Simulation summary

With PBEsol on HSE06 geometries, we obtain for F on N's site next to Fe on Ga's site in wurtzite GaN in P63mc (charge +2, spin 5/2, about Cs symmetry, nucleus: Fe with 3 N at 1.91 to 1.92 Å and 1 F at 2.10 Å, part of the defect and with the most spin) (remark: transition-metal guests' couplings missed their lab check; the orbital term is left out, and may be large) an isotropic ⁵⁷Fe hyperfine coupling constant A_iso of -2.54 MHz and an anisotropic ⁵⁷Fe hyperfine coupling constant b (A∥ = a + 2b) of -0.17 MHz.